First-principles data

the gas-phase dissociative electron attachment e⁻ + BH(OH2) → B(OH2) + H⁻ | PBE0-D3(BJ)//ωB97X-D3(BJ) (remark: not checked against measurements; a structure keeps a stray imaginary mode; the neutral has a lower form) | thermochemical threshold at 0 K: 2.88 eV
the gas-phase dissociative ionization e⁻ + GaCl(NH2) → GaCl + NH2⁺ + 2 e⁻ | CCSD(T)//ωB97X-D3(BJ) (remark: not checked against measurements) | thermochemical threshold at 0 K: 12.48 eV
dissociative attachment process e + SiF3(NH3) → F⁻ + SiF2(NH3) in the gas phase | r2SCAN-D4//ωB97X-D3(BJ) (remark: not checked against measurements) | thermochemical threshold at 0 K: 1.27 eV
fragmentation of gaseous HCOOH into HCO and OH⁻ upon electron capture, parent molecule: formic acid | CCSD(T)//ωB97X-D3(BJ) (remark: not checked against measurements) | thermochemical threshold at 0 K: 2.83 eV
the gas-phase dissociative ionization e⁻ + AuBr2 → AuBr + Br⁺ + 2 e⁻ | B2GP-PLYP-D3(BJ)//ωB97X-D3(BJ) (remark: not checked against measurements) | thermochemical threshold at 0 K: 13.86 eV
formation of the MnF⁺/O⁻ ion pair in electron collisions with free MnOF molecules | PBE0-D3(BJ)//ωB97X-D3(BJ) (remark: not checked against measurements) | thermochemical threshold at 0 K: 10.64 eV
fragmentation of gaseous HfF3(OH) into HfF3 and OH⁻ upon electron capture | CCSD(T)//ωB97X-D3(BJ) (remark: not checked against measurements) | thermochemical threshold at 0 K: 4.04 eV
the gas-phase dissociative electron attachment e⁻ + AlCl2(dmae) → AlCl2 + dmae⁻, dmae: 2-dimethylaminoethoxo | r2SCAN-D4//ωB97X-D3(BJ) (remark: not checked against measurements) | thermochemical threshold at 0 K: 4.16 eV
gas-phase dissociative electron attachment e⁻ + LaCl3(NCMe) → LaCl2(NCMe)⁻ + Cl, NCMe: acetonitrile | ωB97M-V//ωB97X-D3(BJ) (remark: not checked against measurements) | thermochemical threshold at 0 K: 3.25 eV
gas-phase dissociative ionization e⁻ + Mo(NtBu)(NMe2) → Mo(NtBu)⁺ + NMe2 + 2 e⁻ | B2GP-PLYP-D3(BJ)//ωB97X-D3(BJ) (remark: not checked against measurements; spin-contaminated) | thermochemical threshold at 0 K: 9.68 eV
gas-phase electron-impact dissociative ionization e + Ru(CO)(NH3) → Ru(NH3)⁺ + CO + 2e | PBE0-D3(BJ)//ωB97X-D3(BJ) (remark: not checked against measurements) | thermochemical threshold at 0 K: 8.60 eV
the gas-phase dissociative ionization e⁻ + PdBr → Pd⁺ + Br + 2 e⁻ | ωB97M-V//ωB97X-D3(BJ) (remark: not checked against measurements; includes a large, rough spin-orbit shift) | thermochemical threshold at 0 K: 10.55 eV
gas-phase dissociative ionization e⁻ + Ga(O)Me → GaO + CH3⁺ + 2 e⁻ | PBE0-D3(BJ)//ωB97X-D3(BJ) (remark: not checked against measurements) | thermochemical threshold at 0 K: 12.82 eV
gas-phase dissociative ionization e⁻ + GaMe3(PH3) → GaMe2(PH3)⁺ + CH3 + 2 e⁻ | PBE0-D3(BJ)//ωB97X-D3(BJ) (remark: not checked against measurements) | thermochemical threshold at 0 K: 8.32 eV
gas-phase ion-pair formation e⁻ + Sn(NMe2) → Sn⁺ + NMe2⁻ + e⁻ | r2SCAN-D4//ωB97X-D3(BJ) (remark: not checked against measurements) | thermochemical threshold at 0 K: 9.29 eV
gas-phase dissociative ionization e⁻ + SnMe3(OPh) → SnMe3⁺ + OPh + 2 e⁻ | B2GP-PLYP-D3(BJ)//ωB97X-D3(BJ) (remark: not checked against measurements; spin-contaminated) | thermochemical threshold at 0 K: 9.46 eV